First-principles data

formula  symmetry  theory  net spin moment [μB per atom]
LiZrPd6  No. 123  r²SCAN  0.00